First-principles data

PdSi (No. 198), Ga dopant on a Si site (Ga_Si), 1 out of 16 / revTPSS (remark: doubtful: it includes the strain energy of another functional's geometry) / ΔE_sub: -0.71 eV
SnGe5Si2 (No. 156), As dopant on a Sn site (As_Sn), 1 out of 4 / GFN1-xTB (tight binding) / D(E) averaged from about 0.4 eV below to about 0.4 eV above EF: 0.200 states/eV per atom
cotunnite-type SrH2 (No. 62), (001) face, film thickness 10.8 Å / GGA-PBEsol / ionization energy: 4.22 eV
MgZnO2 (No. 123), Cu dopant on a Zn site (Cu_Zn), -1.5% biaxial strain in the (001) plane, 1/8 doping / PW91 / calculated maximum gap around the Fermi energy: 0.558 eV / calculated energy gap between occupied and unoccupied states: 0.213 eV; vs observed: Mg0.5Zn0.5O (alloy): band gap 4.5 eV (film)
BiSbSeTe2 (No. 8), I dopant on a Se site (I_Se) (3-fold site), 1 out of 6 / r²SCAN+D3(BJ) (remark: doubtful) / ΔE_sub: 0.02 eV
2H-SiC (P63mc) / r²SCAN (remark: doubtful) / mixing energy relative to Si and C in the P63/mmc structure: -377.8 meV/atom
LaPdCu4 (R3m) / GGA-PBE (remark: doubtful) / D(E) averaged from about 0.4 eV below to about 0.4 eV above EF: 0.433 states/eV per atom
FeMn (No. 221) / GGA-PBEsol / a-axis lattice constant: 2.783 Å
beta-FeB (No. 62), (001) face, film thickness 7.9 Å / GGA-PBEsol / WF: 4.84 eV; vs observed: FeB (Pnma): work function 3.6 eV
Ti4C3N (No. 166), (11-20) face, film thickness 7.6 Å / r²SCAN / WF: 3.86 eV
KTiSe2 (No. 160), (11-20) face, film thickness 7.5 Å / GGA-PBE / largest single-site spin moment (m_max): 1.075 Bohr magnetons
spinel ZnIn2O4 (Fd-3m), neutral In vacancy, 28-atom cell / GGA-PBEsol / calculated energy gap between occupied and unoccupied states: 0.000 eV
NaSc2AgO4 (C2/m), (010) surface, 4.8 Å film / MACE-MPA-0+D3(BJ) (machine-learned potential) / surface formation energy: 1.72 J m-2
In3Al2GaZn3O12 (No. 8) / GGA-PBEsol / conduction-band effective mass: 0.22 m₀
NaMnSb (P4/nmm), Ni substituting for Mn, 1 in 8 / GGA-PBEsol / a-axis lattice constant: 4.271 Å / unit cell dimension c: 7.392 Å / avg. dopant–NN distance (4 neighbors): 2.591 Å / per-atom volume change ΔV/V0: -2.188 %
KCaCO3F (No. 187) / LDA (remark: doubtful: it includes the strain energy of another functional's geometry) / heat of formation: -2.72 eV per atom
alpha-NaS (P-62m), (10-10) surface, 4.4 Å film / PET-OMAD-S+D3(BJ) (machine-learned potential) / surface formation energy: 0.68 J m-2
MoPI (No. 186), 2D sheet, 2 layers thick / r²SCAN+rVV10 / energy of cleavage: 0.96 J m-2
BaSrTi2O6 (No. 160), neutral Ti vacancy defect (Vac_Ti) (site 1 of 2), pure-element reservoirs, 40-atom supercell / GGA-PBEsol / formation enthalpy: 14.99 eV
Y2Re4SiGeC2 (No. 38) / PW91 / heat of formation: -0.40 eV per atom
Mo2SSe3 (No. 31), As dopant on a Se site (As_Se) (site 1 of 3), 1 out of 12 / PET-OMat-S+D3(BJ) (machine-learned potential) / ΔE_sub: 1.15 eV
In2GaSb3 (No. 44), (010) face, film thickness 6.8 Å / r²SCAN+rVV10 / E_vac − E_CBM: 4.50 eV
FeCoPtNi (No. 123), neutral Co vacancy defect (Vac_Co), supercell size: 32 atoms / GGA-PBE / D(E) averaged from about 0.4 eV below to about 0.4 eV above EF: 0.872 states/eV per atom / degree of spin polarisation around EF: -46.12 % / total spin moment ms of the cell: 42.37 Bohr magnetons / largest single-site spin moment (m_max): 2.964 Bohr magnetons
Al2CS (No. 160), (11-20) face, film thickness 6.9 Å / LDA / E_vac − E_CBM: 4.01 eV